First-principles data

* filled skutterudite P₁₂PrRu₄: DFT-r2SCAN DOS at E_F 0.25 per eV per atom
* monoclinic CuO₅OsPb (#15): r²SCAN+U DOS at E_F 0.060 per eV per atom
* hexagonal Ge₂Pt₃Sr (#191): DFT-r2SCAN DOS at E_F 0.69 per eV per atom
* VNiP (Pnma): DFT-r2SCAN DOS at E_F 0.50 per eV per atom